When bcc Mo symmetric tilt Σ9 (114)/[1-10] GB with La solute (one solute per 0.84 nm² of boundary area) is calculated with r²SCAN (remark: only its sign was checked against measurements), the Rice-Wang change in the work of separation per solute atom (negative if embrittling) (solute at its most stable site on either fracture surface) is -2.11 eV and the change in the work of separation per area (solute at its most stable site on either fracture surface) is -0.40 J/m².

We ran PBEsol ΔSCF on r2SCAN+rVV10 geometries on an O atom (in C5O5W; bonded to C; 2.8 Å above the adsorbate-free surface's top heavy atom; one of 4 alike) of the adsorbed product of the step W(CO)6 → W(CO)5* + CO on hydroxylated α-Al2O3(0001), with 15.3 bridging OH per nm² (coverage 0.73 per nm²) (remark: its lab check passed, but had no case like this; the product may have lower forms) and found that its core-level O 1s binding energy (from the vacuum level of the adsorbate-free surface, calibrated to one measured line) is 537.59 eV and its core-level O 1s binding-energy shift (relative to the substrate's own line) is 3.25 eV.

When the Nb$_{\mathrm{W}}$ defect in tungsten disilicide in I4/mmm (chemical potentials bounded by the elemental phases or spontaneous vacancy formation, competing compounds not considered) is calculated with r²SCAN (remark: not checked against measurements; may not be converged with the cell's size), the solution energy (W-rich, Nb from bulk Nb) is -0.48 eV and the solution energy (Si-rich, Nb from bulk Nb) is -1.42 eV.

We ran HSE06 on the Y$_{\mathrm{Al}}$-Zr$_{\mathrm{Al}}$ associate in aluminum nitride (lowest-energy configuration for each charge state) (remark: not checked against measurements) and found that its transition level above the valence band top at a hydrostatic volume change of -1.5% (+1/0) is 4.353 eV, its transition level above the valence band top at a hydrostatic volume change of +1.5% (+1/0) is 4.316 eV, its transition level above the valence band top at -2% biaxial strain in the (001) plane (+1/0) is 4.644 eV, its transition level above the valence band top at +2% biaxial strain in the (001) plane (+1/0) is 4.031 eV, its transition level above the valence band top at -1% strain under uniaxial stress along [100] in the most favourable orientation (+1/0) is 4.385 eV and its transition level above the valence band top at +1% strain under uniaxial stress along [100] in the most favourable orientation (+1/0) is 4.259 eV.